According to r2SCAN+rVV10, Li4PaNp3Te8 [R-3m] has a site moments (Pa) of 1.34 μB and a site moments (Np) of 3.88 μB.